{"formula": "BaIr2Al3", "sg": "Cmcm", "xc": "r²SCAN", "formation energy [eV/atom]": -0.8}
{"formula": "Ga4Pt3PdCa2", "sg": "No. 115", "xc": "r²SCAN", "formation energy [eV/atom]": -0.9}
{"formula": "ReSe2Cl12", "sg": "Fdd2", "xc": "r2SCAN+rVV10", "formation energy [eV/atom]": -0.7}
{"formula": "In2ZnPo4", "sg": "No. 82", "xc": "r2SCAN+rVV10", "formation energy [eV/atom]": -0.3}
{"formula": "Al3Mo2V4C3", "sg": "No. 15", "xc": "r²SCAN", "formation energy [eV/atom]": -0.5}
{"formula": "HfPSe", "sg": "No. 71", "xc": "r²SCAN", "formation energy [eV/atom]": -1.2}
{"formula": "C14H20Cl4N2O4U", "sg": "No. 2", "xc": "r2SCAN+rVV10", "formation energy [eV/atom]": -0.5}
{"formula": "In2Ni6C", "sg": "No. 123", "xc": "r²SCAN", "formation energy [eV/atom]": -0.1}
{"formula": "PdNbHf2", "sg": "No. 123", "xc": "r²SCAN", "formation energy [eV/atom]": -0.4}
{"formula": "Li2Cu2O(SO4)2", "sg": "P42/m", "xc": "r2SCAN+U", "formation energy [eV/atom]": -1.6}
{"formula": "PmCsSiO4", "sg": "No. 11", "xc": "r²SCAN", "formation energy [eV/atom]": -3.1}
{"formula": "Au3MgCa2", "sg": "No. 164", "xc": "r²SCAN", "formation energy [eV/atom]": -0.7}
{"formula": "Ni12CoGe3", "sg": "No. 123", "xc": "r²SCAN", "formation energy [eV/atom]": -0.2}
{"formula": "Sc4C2SbS", "sg": "No. 187", "xc": "r²SCAN", "formation energy [eV/atom]": -1.2}
{"formula": "YCm3(PO4)4", "sg": "No. 8", "xc": "r²SCAN", "formation energy [eV/atom]": -3.2}
{"formula": "BaTiRuO6", "sg": "P312", "xc": "r²SCAN", "formation energy [eV/atom]": -2.3}
{"formula": "AgAuTe2", "sg": "C2/m", "xc": "r2SCAN+rVV10", "formation energy [eV/atom]": 0.0}
{"formula": "MnSn2TaO8", "sg": "Cmmm", "xc": "r2SCAN+U", "formation energy [eV/atom]": -2.3}
{"formula": "MgLiF3", "sg": "No. 161", "xc": "r²SCAN", "formation energy [eV/atom]": -3.6}
{"formula": "TiInCuS4", "sg": "No. 74", "xc": "r²SCAN", "formation energy [eV/atom]": -1.0}
{"formula": "NiGdP", "sg": "No. 194", "xc": "r²SCAN", "formation energy [eV/atom]": -1.3}
{"formula": "ScBaRbSi3O9", "sg": "No. 14", "xc": "r²SCAN", "formation energy [eV/atom]": -3.2}
{"formula": "Pu2NpCs3Se6", "sg": "No. 12", "xc": "r2SCAN+rVV10", "formation energy [eV/atom]": -1.8}
{"formula": "PbPuCl6", "sg": "R-3", "xc": "r2SCAN+rVV10", "formation energy [eV/atom]": -1.9}